First-principles data

[r²SCAN+rVV10] Sc₃Se in No. 62: modulus of rigidity (G) = 45 GPa, Young's modulus (Y) = 112 GPa